DFT results

According to r²SCAN, the Sr$_{4}$As$_{2}$O(001) surface (I4/mmm) has a surface energy of 0.56 J/m2. At the r²SCAN+rVV10 level, the (11-21) surface of K2Hg (P63/mmc) shows a surface energy of 0.08 J/m2.